First-principles data

Calculations on tetragonal BaAg2F12 [P-4m2, tetragonal] with MN12-SX yield a computed band-gap energy of 4.06 eV.
Calculations on monoclinic CdHgZnSe3(010) surface [Cm, monoclinic] (6.3 Å film) with SCAN+rVV10 yield a computed band-gap energy of 1.50 eV.